Compound & Case & Method & Remark & Ionization potential [eV] \\
\hline
WMoS4 & sheet, +6% uniaxial strain in its plane, at right angles to a shortest lattice vector & HSE06@PBE & - & 5.95 \\
Ga2TeSe & sheet, +1.5% uniaxial strain along a shortest lattice vector & DFT (r2SCAN) & doubtful & 5.81 \\